Simulation summary

Cu2Cr3AsS8 (R-3m), neutral S vacancy (V_S) (next to 3 Cr and 1 Cu), pure-element reservoirs, 28-atom supercell | SevenNet-l3i5 (machine-learned potential) | formation energy: 2.1 eV
Pb5S3SeTe (Imm2), neutral S vacancy (site 3 of 3), 30-atom cell | DFT-PBEsol | computed gap between filled and empty levels: 0.072 eV
TaSiTe (P4/nmm), neutral Si-on-Ta antisite (Si_Ta), 24-atom supercell | DFT (LDA) | density of states within about 0.4 eV of the Fermi level: 0.406 states/eV per atom
Ta4V3 (P6/mmm), neutral Ta-on-vanadium antisite (Ta_V), 28-atom simulation cell, V-rich chemical potentials | DFT-PBEsol | formation energy: 0.4 eV